Computed values

Within HSE, GeSbI2 [R-3m] is found to have a calculated band gap of 0.25 eV.

Al3CrO6 [P-1] was studied in r2SCAN+U, where its calculated band gap equals 3.99 eV.

Within r²SCAN, NiHf2SiP [P63/mmc, hexagonal] is found to have a calculated band gap of 0.00 eV.

SnLa3Se3 [C2, monoclinic] was studied in HSE, where its calculated band gap equals 0.31 eV.

Within HSE, Li2Zn(CO3)2 [R-3] is found to have a calculated band gap of 5.75 eV.

Within r²SCAN, AlScLa2O6 [R32, rhombohedral] is found to have a calculated band gap of 4.80 eV.

NaRbP2O6 [C2, monoclinic] was studied in HSE, where its calculated band gap equals 7.11 eV.

Within HSE, Mg2H7B [R-3m, rhombohedral] is found to have a calculated band gap of 4.73 eV.